DFT results

Formula; Symmetry; System; Functional; Remark; Electron affinity χ [eV]
Sn3Sb2Se6; P-31m; (10-11) surface, 9.3 Å film; HSE12s; doubtful: this k-mesh is coarse for a metal; 3.71
LiTaO2; P63/mmc; (11-20) surface, 7.2 Å film; HSE06; -; 2.57
SnHfSe4; P2_1/m; 2D form, 1-layer; LDA; -; 5.49
PtGeTe; Pca2_1; (010) slab, film 18.9 angstroms in thickness; HISS; -; 5.06
half-Heusler NiZrGe; -; (110) slab, film 8.2 angstroms in thickness; HSEsol+SOC; -; 3.58
K3LaF6; C2/m; (010) surface, 6.7 Å film; HSE06; -; 1.36
CsLiHgF6; P312; (11-20) surface, 10.9 Å film; LDA; doubtful: the cells may differ in a second way, such as a distortion that only some of them made, so their differences needn't come from the stated change; 7.73
2H-WTe2; -; 2D form, 1-layer; rev-vdW-DF2; -; 3.79
Ga4InPAs4; Imm2; (010) slab, film 8.1 angstroms in thickness; PBEsol; -; 4.07
CuMgP; P4/nmm; (001) slab, film 6.1 angstroms in thickness; sX-LDA; -; 3.07
YNaSSe; R3m; (11-20) slab, film 8.0 angstroms in thickness; LDA; -; 2.86
TaZrN3; Pnma; (100) slab, film 5.7 angstroms in thickness; HSE06; -; 3.94
Sn2PtS5Se; -; neutral S vacancy (site 3 of 5) in a sheet, 27-atom cell; EV93; doubtful; 4.11
MgCa5S6; C2/m; (010) slab, film 11.8 angstroms in thickness; r²SCAN+D4; -; 1.74
Pb5SnSe6; Amm2; sheet, 1 layer; r²SCAN+rVV10; doubtful; 2.90
Pt2SnSe6; P-31m; 2D form, 2 layers thick; mBEEF; -; 4.51
In2NAs; Pmc2_1; (110) slab, film 6.7 angstroms in thickness; r2SCAN; -; 4.26
SnGeSTe; Pm; sheet, 1 layer; HSE06; doubtful; 4.15
Tl2MnSiSe4; I-42m; (100) surface, 7.9 Å film; HSE06; not the ground state; 4.81
B5N4P; I-4; (100) slab, film 12.1 angstroms in thickness; r2SCAN; -; 4.50
Cs2Se; Fdd2; (010) slab, film 9.6 angstroms in thickness; LDA; -; 1.31
Pb4Se3Te; Imm2; (100) surface, 12.4 Å film; HISS+SOC; -; 3.90
Mo2S2SeTe; Cm; sheet, 1 layer; HSE06+D3; doubtful; 4.13
SrTe2; I4/mcm; (100) surface, 10.4 Å film; r2SCAN; -; 3.69